First-principles data

When La12Ni6Au (space group Im-3, #204) is calculated with DFT (r2SCAN), the calculated band gap Eg is 0.00 eV.
When the (10-10) face of Hf2Nb2Mn6GaAl (space group P-3m1, #164) is calculated with DFT (r2SCAN), the WF is 4.07 eV.
When Sr6(O2)7 (space group P21/c) is calculated with DFT (r2SCAN), the calculated band gap Eg is 0.82 eV.
When Mn3SbAs (space group P3m1, #156) is calculated with HSE06+D3, the largest atomic magnetic moment is 4.44 μB and the magnetisation μ0M is 0.00 T.